- Y5P4Sb (#166), carbon substituting for phosphorus (site 1 of 2), sublattice concentration 1/12: r2SCAN N(E) within ~0.4 eV of EF 0.162 states/eV per atom
- Mg9Si5 (P63/m), Au substituting for Si (site 3 of 3), 1 in 10: LDA N(E) within ~0.4 eV of EF 0.251 states/eV per atom